Simulation summary

We ran r2SCAN+rVV10 on the reaction P=O + NH3 → P(NH2)-OH of one molecule with one P=O bond in borophosphosilicate glass with three B and two P to 14 Si (modelled as Si28B6P4O75) (at one 1.45 Å bond picked as typical, with the attacked P bonded to O at 1.45, O at 1.56, O at 1.56 and O at 1.58 Å, and the double bond's O to 1 P, with the molecule beside it, before it reacts) (remark: the glass is a bond-switching model; other bonds change too) and found that its distance from the attacked P to the double bond's O is 1.46 Å, its distance between the attacked P and the N of the molecule is 3.27 Å, its r(N_mol···H_transferred) is 1.02 Å and its distance from the double bond's O to the transferred H is 2.71 Å.